DFT results

compound  space group  system  method  result
Sn3Ge2  Cm  neutral Sn vacancy (site 2 of 6), 30-atom cell  r2SCAN meta-GGA  theoretical E_LUMO − E_HOMO 0.000 eV
Ga2SeS  P63mc  sheet, 2 layers  r2SCAN+D3(BJ)  energy of cleavage 0.27 J m-2